Simulation summary

| Compound | Space group | expt. | Functional | Remark | ΔH_f [eV per atom] |
|---|---|---|---|---|---|
| KNaYScS4 | P2/m | - | GGA-PBEsol | - | -1.83 |
| Hg6S2Te3Se | P1 | - | DFT-LDA | - | -0.21 |
| TlHCl | I4/mmm | - | DFT-LDA | - | -0.73 |
| Hf4Ta4SiGe3 | Amm2 | - | GGA-PBEsol | - | -0.64 |
| Ta2Ni4Al3Ge3 | I4/mmm | - | HSE | - | -0.36 |
| ordered Sn0.5Ge0.5 | Cm | - | r²SCAN | - | 0.23 |
| W5Cu | P4/mmm | - | HSE | doubtful: it includes the strain energy of another functional's geometry | 0.28 |
| CaCl2-type RuO2 | - | RuO2 (P42/mnm): formation enthalpy = -72 kcal/mol (298 K) | MACE-MPA-0 (machine-learned potential) | - | -1.17 |
| Ge4PbC3 | P3m1 | - | DFT-LDA | doubtful: it includes the strain energy of another functional's geometry | 0.85 |
| Ti2VPt | P4/mmm | - | rev-vdW-DF2 | - | -0.55 |
| In2STe2 | Cc | - | r2SCAN+D4 | doubtful: it includes the strain energy of another functional's geometry | -0.53 |
| TlMgBiBr6 | P312 | - | GGA-PBEsol | - | -1.15 |
| RuCo3 | R-3m | - | RPA@PBEsol | doubtful: it includes the strain energy of another functional's geometry | 0.12 |
| TiPdNiGa | F-43m | - | GGA-PBEsol | - | -0.59 |
| MoPd | Pmma | - | GGA-PBEsol | - | -0.05 |
| In2Al2AsN3 | P3m1 | - | rev-vdW-DF2 | doubtful: it includes the strain energy of another functional's geometry | -0.51 |
| LaRh2B2O | I4/mmm | - | HSE | - | -1.33 |
| CdSe | P3_221 | CdSe (P63mc): formation enthalpy = -144.8 kJ/mol | r2SCAN+D3(BJ) | - | -0.67 |
| Mg4IrPtAl2 | P-6m2 | - | GGA-PBEsol | - | -0.59 |
| YSc2GaO | P4/mmm | - | SevenNet-l3i5 (machine-learned potential) | - | -1.62 |
| MgIn2Te4 | I-42m | - | AM05 | doubtful: it includes the strain energy of another functional's geometry | -0.44 |
| ZrPtGe2 | P4/nmm | - | DFT-LDA | - | -0.72 |
| SrAuGa3 | I4mm | - | SevenNet-l3i5 (machine-learned potential) | - | -0.53 |
| Mg2Sb2S4BrCl | Cm | - | DFT-LDA | - | -1.11 |
| NbSi3CGe3 | Pmm2 | - | GGA-PBEsol | - | 0.26 |
| Zr6WPt | I4/mmm | - | r²SCAN | - | -0.20 |
| In7P6Sb | R3m | - | SevenNet-l3i5 (machine-learned potential) | - | -0.18 |
| Ag2ZnGeS2Se2 | Fmm2 | - | DFT-LDA | - | -0.35 |
| HfPtSi | Imm2 | - | PET-OMAD-S (machine-learned potential) | - | -1.13 |
| IrPdSi | F-43m | - | r²SCAN | - | -0.63 |
| LuAg2In | Fm-3m | - | PET-OMAD-S (machine-learned potential) | - | -0.32 |
| Ba3Ga4O9 | R-3m | - | SCAN+rVV10 | doubtful: it includes the strain energy of another functional's geometry | -2.45 |